r2SCAN meta-GGA predicts that CuRh (No. 8) (remark: doubtful: it includes the strain energy of another functional's geometry) has an energy relative to the P-6m2 order of -32.15 meV/atom.

DFT-LDA predicts that CuNi (No. 43) (remark: doubtful: it includes the strain energy of another functional's geometry) has an energy relative to the P-6m2 order of 16.99 meV/atom.

PET-OMat-S (machine-learned potential) predicts that ZrHfN2 (No. 59) has an energy relative to the P-6m2 order of -1.272 meV/atom.

PW91 predicts that HfNbN2 (Pmmn) (remark: doubtful: it includes the strain energy of another functional's geometry) has an energy relative to the P-6m2 order of -26.29 meV/atom.

MACE-MPA-0+D3(BJ) (machine-learned potential) predicts that CdY2Se4 (No. 156) (P3m1 chemical order, 75% hetero-pairs) has an energy relative to the P-6m2 order of 33.41 meV/atom.

DFT (PBE) gives Mo3WN4 (No. 164) (remark: doubtful: it includes the strain energy of another functional's geometry) an energy relative to the P-6m2 order of -49.37 meV/atom.

rev-vdW-DF2 gives Ga2SeS (No. 164) (P-3m1 chemical order, 0% hetero-pairs) (remark: doubtful: it includes the strain energy of another functional's geometry) an energy relative to the P-6m2 order of -0.121 meV/atom.

DFT (PBE) gives ZnMg3O4 (No. 164) (P-3m1 chemical order, 25% hetero-pairs) an energy relative to the P-6m2 order of 1.781 meV/atom.